H interstitial near the nitrided SiO$_{2}$–4H-SiC(11$\bar{2}$0) interface, 1.4 Å inside a-SiO$_{2}$ from interface 1, coordinated by 1 N (q = +1) or 1 Si (q = -1) by DFT-HSE06 (remark: one site in one model; its depth differs with its charge; this method missed its lab check) → transition level above valence band of 4H-SiC (+1/-1) 2.66 eV, transition level below conduction band of 4H-SiC (+1/-1) 0.47 eV, transition level above valence band of amorphous SiO2 (+1/-1) 5.20 eV, transition level below conduction band of amorphous SiO2 (+1/-1) 2.27 eV